Simulation summary

- ScHf6N8 [Fm-3m]: DFT-r2SCAN vibrational free energy (50 K) 65 meV/atom, vibrational free energy (100 K) 63 meV/atom, vibrational free energy (200 K) 54 meV/atom, vibrational free energy (298 K) 37 meV/atom, vibrational free energy (600 K) -51 meV/atom, vibrational free energy (1000 K) -223 meV/atom
- MgPtTaO6 [P42nm, tetragonal]: DFT-r2SCAN vibrational free energy (50 K) 70 meV/atom, vibrational free energy (100 K) 68 meV/atom, vibrational free energy (200 K) 60 meV/atom, vibrational free energy (298 K) 45 meV/atom, vibrational free energy (600 K) -36 meV/atom, vibrational free energy (1000 K) -200 meV/atom
- KCuTe [P63/mmc]: r²SCAN+rVV10 vibrational free energy (50 K) 20 meV/atom, vibrational free energy (100 K) 14 meV/atom, vibrational free energy (200 K) -13 meV/atom, vibrational free energy (298 K) -51 meV/atom, vibrational free energy (600 K) -213 meV/atom, vibrational free energy (1000 K) -488 meV/atom
- Pt2In2O7 [Fd-3m, cubic]: DFT-r2SCAN vibrational free energy (50 K) 72 meV/atom, vibrational free energy (100 K) 71 meV/atom, vibrational free energy (200 K) 62 meV/atom, vibrational free energy (298 K) 47 meV/atom, vibrational free energy (600 K) -34 meV/atom, vibrational free energy (1000 K) -196 meV/atom
- sodium borohydride (NaBH4) [Pnma, orthorhombic]: DFT-r2SCAN vibrational free energy (50 K) 183 meV/atom, vibrational free energy (100 K) 182 meV/atom, vibrational free energy (200 K) 175 meV/atom, vibrational free energy (298 K) 163 meV/atom, vibrational free energy (600 K) 103 meV/atom, vibrational free energy (1000 K) -15 meV/atom
- BeAl2SiN4 [I-42m, tetragonal]: DFT-r2SCAN vibrational free energy (50 K) 107 meV/atom, vibrational free energy (100 K) 106 meV/atom, vibrational free energy (200 K) 104 meV/atom, vibrational free energy (298 K) 98 meV/atom, vibrational free energy (600 K) 50 meV/atom, vibrational free energy (1000 K) -63 meV/atom
- ZnMoN2 [P63/mmc, hexagonal]: DFT-r2SCAN vibrational free energy (50 K) 70 meV/atom, vibrational free energy (100 K) 69 meV/atom, vibrational free energy (200 K) 61 meV/atom, vibrational free energy (298 K) 46 meV/atom, vibrational free energy (600 K) -34 meV/atom, vibrational free energy (1000 K) -196 meV/atom
- reidite (zirconium silicate): DFT-r2SCAN vibrational free energy (50 K) 89 meV/atom, vibrational free energy (100 K) 89 meV/atom, vibrational free energy (200 K) 84 meV/atom, vibrational free energy (298 K) 73 meV/atom, vibrational free energy (600 K) 9 meV/atom, vibrational free energy (1000 K) -127 meV/atom